First-principles data

Nb3W5 (Im-3m) by r²SCAN => density 15.04 g/cm^3, E_hull (compound itself excluded from the hull) 12 meV/atom, atomisation energy per atom 7.44 eV per atom, D(EF) 0.44 per eV per atom
monoclinic Ca2Ag3Ga (Cm, monoclinic) by r²SCAN => density 5.83 g/cm^3, E_hull (compound itself excluded from the hull) 23 meV/atom, atomisation energy per atom 2.95 eV per atom, D(EF) 0.55 per eV per atom
tetragonal Nb3Mo (P4/mmm, tetragonal) by r²SCAN => density 8.98 g/cm^3, E_hull (compound itself excluded from the hull) 8 meV/atom, atomisation energy per atom 6.27 eV per atom, D(EF) 1.01 per eV per atom
rhombohedral CsNiAsO4 (R-3, rhombohedral) by r2SCAN+U => density 4.75 g/cm^3, E_hull (compound itself excluded from the hull) -29 meV/atom
monoclinic Ni2Ru (C2/m, monoclinic) by r²SCAN => density 10.41 g/cm^3, E_hull (compound itself excluded from the hull) 107 meV/atom, atomisation energy per atom 5.09 eV per atom, D(EF) 1.10 per eV per atom
monoclinic PbS3 (P21/m, monoclinic) by optB86b-vdW => density 4.98 g/cm^3, E_hull (compound itself excluded from the hull) 73 meV/atom
orthorhombic Sr2Pb2CuFeO6 (Pmc21, orthorhombic) by r2SCAN+U => density 7.11 g/cm^3, E_hull (compound itself excluded from the hull) 7 meV/atom
rhombohedral Rb2Pd3PtO6 (R-3m, rhombohedral) by r²SCAN => density 6.08 g/cm^3, E_hull (compound itself excluded from the hull) -28 meV/atom, atomisation energy per atom 3.96 eV per atom
Y4Mo4O11 (Pbam) by r2SCAN+U => density 6.08 g/cm^3, E_hull (compound itself excluded from the hull) 107 meV/atom
ThB12 (Fm-3m) by GGA-PBEsol => density 5.56 g/cm^3, E_hull (compound itself excluded from the hull) -2 meV/atom, D(EF) 0.12 per eV per atom
Sr2CaWO6 (P21/c) by r2SCAN+U => density 5.93 g/cm^3, E_hull (compound itself excluded from the hull) -40 meV/atom
orthorhombic AgZn3InS5 (C2221, orthorhombic) by r2SCAN+rVV10 => density 4.55 g/cm^3, E_hull (compound itself excluded from the hull) 18 meV/atom, atomisation energy per atom 3.41 eV per atom
Ni2SnTe2 (P63/mmc) by r2SCAN+rVV10 => density 7.90 g/cm^3, E_hull (compound itself excluded from the hull) -28 meV/atom, atomisation energy per atom 3.94 eV per atom, D(EF) 0.61 per eV per atom
orthorhombic Ca2BiCrO6 (Cmc21, orthorhombic) by r2SCAN+U => density 5.00 g/cm^3, E_hull (compound itself excluded from the hull) -16 meV/atom
orthorhombic Zr4CN (Imma, orthorhombic) by r²SCAN => density 6.43 g/cm^3, E_hull (compound itself excluded from the hull) 42 meV/atom, atomisation energy per atom 6.89 eV per atom, D(EF) 0.41 per eV per atom
monoclinic La7InAl7ZrO24 (Cm, monoclinic) by r2SCANh => density 6.50 g/cm^3, E_hull (compound itself excluded from the hull) 113 meV/atom
monoclinic CoSb2 (P21/c) by r²SCAN => density 8.34 g/cm^3, E_hull (compound itself excluded from the hull) 36 meV/atom, atomisation energy per atom 3.36 eV per atom, D(EF) 0.11 per eV per atom [experiment: density = 8.34 g/cm³ (300 K)]
Mg5Ga7O15(OH) (P1), no spin by r²SCAN => density 4.96 g/cm^3, atomisation energy per atom 4.94 eV per atom
Al7W8TcO32 (Cm) by r2SCAN+U => density 7.78 g/cm^3, E_hull (compound itself excluded from the hull) 16 meV/atom
triclinic ordered Ba2GeTe2.5Se1.5 (P1, triclinic) by r2SCAN+rVV10 => density 5.32 g/cm^3, E_hull (compound itself excluded from the hull) 14 meV/atom, atomisation energy per atom 4.07 eV per atom
hexagonal niobium sesquioxide (P6322, hexagonal) by r²SCAN => density 6.40 g/cm^3, atomisation energy per atom 6.75 eV per atom
monoclinic RbGaSe2 (C2/c, monoclinic) by r2SCAN+rVV10 => density 4.21 g/cm^3, E_hull (compound itself excluded from the hull) 43 meV/atom, atomisation energy per atom 3.42 eV per atom
beta-tantalum oxynitride (P21/c, monoclinic) by r2SCAN+rVV10 => density 11.02 g/cm^3, E_hull (compound itself excluded from the hull) -81 meV/atom, atomisation energy per atom 7.57 eV per atom
monoclinic Mg2NbN3 (C2/m, monoclinic) by r²SCAN => density 4.89 g/cm^3, E_hull (compound itself excluded from the hull) 16 meV/atom, atomisation energy per atom 5.26 eV per atom